1. ordered Ge0.25Si0.75 (P-4m2, #115), Cr_Si, ordered alloy, 2g site coordinated by 2 Si and 2 Ge, mean distance 2.38 Å: HSE nearest-neighbour distance d_NN of Cr (neighbour: Si), charge 0 2.45 Å, Δr(Cr) from the lattice site, q = 0 0.03 Å, nearest-neighbour distance d_NN of Cr (neighbour: Si), charge -1 2.43 Å, Δr(Cr) from the lattice site, q = -1 0.12 Å
2. β-MoSi2, Cr_i: DD-RSH-CAM nearest-neighbour distance d_NN of Cr (neighbour: Si), charge 0 2.12 Å, nearest-neighbour distance d_NN of Cr (neighbour: Si), charge -1 2.12 Å, nearest-neighbour distance d_NN of Cr (neighbour: Si), charge -2 2.10 Å